DFT results

Gd3FeAlS7 (gadolinium iron aluminum sulfide) (P63, #173); r²SCAN and HSE06; highest longitudinal-optic (LO) polar mode frequency: 497 cm⁻¹
ordered Sr0.2Ca0.8Te (I4/mmm, #139), evaluated at temperature T = 300 K; r²SCAN+rVV10; κL along a: 8.9 W/m-K; lattice thermal conductivity along the b axis: 8.9 W/m-K; κ_lat (c axis): 5.7 W/m-K
KMgBO3 (P213, #198); DFT (r2SCAN); powder d_eff: 0.10 pm/V; largest nonlinear optical coefficient d with fundamental and second harmonic polarised in the same direction: 0.14 pm/V; index of refraction (n): 1.54; Miller coefficient: 0.040 pm/V
Hg2P3Cl (C2/c, #15); DFT (r2SCAN); Cl a-axis RMS displacement at 298 K: 0.122 Å; root mean square displacement (RMSD) of Cl along the crystallographic b axis at 298 K: 0.117 Å; Cl c-axis RMS displacement at 298 K: 0.189 Å
MnPtSe4 (manganese platinum selenide) (C2/m, #12), evaluated at temperature T = 300 K; r²SCAN+rVV10; phonon frequency at which cumulative κ_lat reaches 50% of the total: 56 cm⁻¹; phonon frequency at which cumulative κ_lat reaches 90% of the total: 107 cm⁻¹
PbCuP2O7 (P21/c); DFT (r2SCAN) (remark: without LO-TO splitting); highest-frequency Γ mode without LO–TO splitting: 1171 cm⁻¹
Al(TeO3)F (P21/c, #14); DFT (r2SCAN); cV(298 K): 0.493 J/g·K
Pd3P2Se6S2 (P-3m1, #164), electrons as charge carriers; r²SCAN + spin-orbit coupling; maximum power factor per unit relaxation time (PF/τ) for Seebeck magnitudes ≥ 100 μV/K at 300 K: 9.3 ×10¹⁰ W/(m K² s)
ZnMnGa4S8 (zinc manganese gallium sulfide) (C2, #5); DFT (r2SCAN); Zn a-axis RMS displacement at 298 K: 0.106 Å; root mean square displacement (RMSD) of Zn along the crystallographic b axis at 298 K: 0.112 Å; Zn c-axis RMS displacement at 298 K: 0.105 Å; Mn a-axis RMS displacement at 298 K: 0.107 Å; root mean square displacement (RMSD) of Mn along the crystallographic b axis at 298 K: 0.120 Å; Mn c-axis RMS displacement at 298 K: 0.105 Å
Ag2ZnGeTe4 (I-4, #82); r²SCAN + spin-orbit coupling (remark: The undoped crystal's own electrons and holes change the coefficient by 10 μV/K or more up to 10¹⁹ per cm³ at 600 K and up to 10¹⁹ at 900 K, and the second set's often at heavier doping and lower temperature too. Those values, of which some even have their sign reversed, hang on the gap, and on giving electrons and holes the same relaxation time. r2SCAN usually makes a gap too narrow. HSE06 gives these bands a gap of 0.72 eV); intrinsic σ/τ at 300 K: 0.0033 ×10¹⁸ per Ω m s; intrinsic σ/τ at 600 K: 0.17 ×10¹⁸ per Ω m s; intrinsic σ/τ at 900 K: 0.88 ×10¹⁸ per Ω m s
Ca3Si2P4 (P21/c, #14); DFT (r2SCAN); electronic part of the relative permittivity (εel): 8.53; ionic dielectric constant: 6.02; index of refraction (n): 2.92; optical anisotropy Δn: 0.199; normal-incidence reflectivity from ε∞: 0.240; electronic polarizability αe: 33.6 Å³ per formula unit
ordered In0.75Al0.25Sb (I-42m, #121); r²SCAN + spin-orbit coupling (remark: The undoped crystal's own electrons and holes change the coefficient by 10 μV/K or more up to 10¹⁸ per cm³ at 600 K and up to 10¹⁹ at 900 K, and the second set's often at heavier doping and lower temperature too. Those values, of which some even have their sign reversed, hang on the gap, and on giving electrons and holes the same relaxation time. r2SCAN usually makes a gap too narrow. HSE06 gives these bands a gap of 0.64 eV); relaxation-time-normalized electrical conductivity of the undoped crystal parallel to the a axis at 300 K: 0.00048 ×10¹⁸ per Ω m s; relaxation-time-normalized electrical conductivity of the undoped crystal parallel to the a axis at 600 K: 0.056 ×10¹⁸ per Ω m s; relaxation-time-normalized electrical conductivity of the undoped crystal parallel to the a axis at 900 K: 0.33 ×10¹⁸ per Ω m s; σcc/τ at zero doping and T = 300 K: 0.00044 ×10¹⁸ per Ω m s; σcc/τ at zero doping and T = 600 K: 0.051 ×10¹⁸ per Ω m s; σcc/τ at zero doping and T = 900 K: 0.30 ×10¹⁸ per Ω m s